PBEsol predicts that GdScIr4 (F-43m) has a V/N of 17.1 Å³ per atom.
CHGNet 0.3.0 (machine-learned potential) predicts that cubic LaAlO3 (Pm-3m) (+2.4% biaxial strain in the (001) plane, other dimensions held) (remark: without LO-TO splitting) has a top zone-centre optical mode of 610 cm⁻¹.
PET-MAD-S 1.6 (machine-learned potential) gives IrSeTe (Pmn2_1) (remark: without LO-TO splitting) a top zone-centre optical mode of 224 cm⁻¹.
MACE-MPA-0 (machine-learned potential) predicts that La2FeCoO6 (P-1) (+3% uniaxial strain along [100]) has a V/N of 12.5 Å³ per atom.
PBEsol predicts that Ge3Sb4 (P31c) has an enthalpy of formation of 0.20 eV/atom.
LDA gives ZnCd3Te4 (P-43m) (-3.6% uniaxial strain along [110], other dimensions held) (remark: without LO-TO splitting) a top zone-centre optical mode of 187 cm⁻¹.
MACE-MPA-0 (machine-learned potential) gives tetragonal YC2 (I4/mmm) (remark: without LO-TO splitting) a top zone-centre optical mode of 1647 cm⁻¹.
LDA predicts that high tridymite (silica) (-0.8% biaxial strain in the (10-10) plane) has a computed electronic band gap of 6.61 eV. Measurements on unstrained SiO2 (quartz, P3121) find a band gap of 9.0 eV (approximate).
PBEsol predicts that CsRu2O6 (Fd-3m) has a DOS near E_F (about ±0.4 eV) of 0.734 states/eV per atom.
PET-OMat-S (machine-learned potential) gives GaAl2N3 (P3m1) (P3m1 order with 17% unlike pairs) a V/N of 11.0 Å³ per atom.
GLLB-SC predicts that MgCdZn2Te4 (Cm) (+0.75% biaxial strain in the (001) plane) has a computed electronic band gap of 2.09 eV.
PBE predicts that magnesium silicon arsenide (MgSiAs2) (Pna2_1) has an electron band mass of 0.39 m₀.
LDA predicts that CdHgTe2 (P3m1) (+2% biaxial strain in the (0001) plane) has a total energy per atom referenced to zero strain of 6.577 meV/atom and a mean in-plane stress (negative in compression) of 1.517 GPa.
PBE gives LiScCoH5 (P4/nmm) (-3% biaxial strain in the (001) plane) a (001) out-of-plane strain of 1.367 %.
r2SCAN predicts that rutile tantalum dioxide (P4_2/mnm) has a DOS near E_F (about ±0.2 eV) of 0.376 states/eV per atom.
PBEsol gives Mg2Pt3O8 (R-3m) (+2% biaxial strain in the (10-10) plane) a total energy per atom referenced to zero strain of 6.656 meV/atom and a mean in-plane stress (negative in compression) of 4.761 GPa.
MACE-MPA-0 (machine-learned potential) gives Hf3Nb5N8 (Fmm2) (-1.5% biaxial strain in the (001) plane) a total energy per atom referenced to zero strain of 9.622 meV/atom and a mean in-plane stress (negative in compression) of -9.479 GPa.
PBE+U gives a sheet of WMoSe4 an electron affinity (EA) of 3.94 eV.
BLYP predicts that SrZrN2 (R-3m) (-2.4% biaxial strain in the (0001) plane) has a lowest q = 0 optical phonon frequency ν_opt (minus sign if imaginary) of 68.11 cm⁻¹.
PBEsol gives Ta2O4Te (C2/m) (at 6 GPa) a V/N of 16.2 Å³ per atom.
r2SCAN predicts that ZrGeSi (F222) has a computed electronic band gap of 0.00 eV.
PBE predicts that Mg2Zn3O5 (Imm2) has a computed electronic band gap of 1.56 eV. As measured, Zn0.6Mg0.4O (alloy, wurtzite, P63mc) has an optical gap of 4.35 eV (film, 298 K, approximate, excitonic absorption edge, barrier layers, optical transmittance).
PBEsol gives CoPtCu4 (R-3m) a computed electronic band gap of 0.00 eV.
PBE gives LaBiSc2O6 (P3m1) (on the lattice of LaYSc2O6) a computed direct band gap of 2.144 eV.
r2SCAN gives manganese chromite (MnCr2O4) (Fd-3m) a largest atomic spin magnetic moment of 4.385 Bohr magnetons.
PBEsol predicts that Sc2InN3 (P4/mmm) (+4.5% uniaxial strain along [001], other dimensions held) has a lowest q = 0 optical phonon frequency ν_opt (minus sign if imaginary) of 86.81 cm⁻¹.
PET-OMat-S (machine-learned potential) gives ZrTiSi2 (Pmn2_1) (-1% biaxial strain in the (001) plane) a total energy per atom referenced to zero strain of 3.036 meV/atom and a mean in-plane stress (negative in compression) of -3.031 GPa.
LAK predicts that HfVO4 (R-3m) has a DOS near E_F (about ±0.2 eV) of 0.449 states/eV per atom, a spin polarization near E_F of 100 % and a largest atomic spin magnetic moment of 1.141 Bohr magnetons.
HSE06@PBE gives InGa2N3 (P3m1) (+3% biaxial strain in the (0001) plane) a computed electronic band gap of 1.41 eV.
MACE-MPA-0 (machine-learned potential) predicts that Hf3CrC2N2 (P4mm) has a K_0 of 242 GPa.
r2SCAN predicts that TiNbMo4 (P2/m) (at 1.5 GPa) has a V/N of 15.9 Å³ per atom.
PBE predicts that Pb2TiTaO6 (P4/mmm) (remark: without LO-TO splitting) has a top zone-centre optical mode of 616 cm⁻¹.